{"formula": "Lu₂GeTe", "sg": "R-3m", "xc": "DFT-r2SCAN", "modulus of rigidity (G) [GPa]": 47, "Young's modulus of elasticity [GPa]": 114}
{"formula": "ZnNi₉O₁₀", "sg": "P-1", "xc": "r2SCAN+U", "modulus of rigidity (G) [GPa]": 104, "Young's modulus of elasticity [GPa]": 267}